formula, system, method, remark, transition level above valence band of amorphous InGaZnO4 (+1/0) [eV]
O vacancy with added NH near the interface of amorphous SiO2 on amorphous InGaZnO4, 6.4 Å into the a-InGaZnO4 from interface 1, HISS, one site in one model; a metastable level in HSE06; the same calculation in HSE06 missed its lab check, 1.54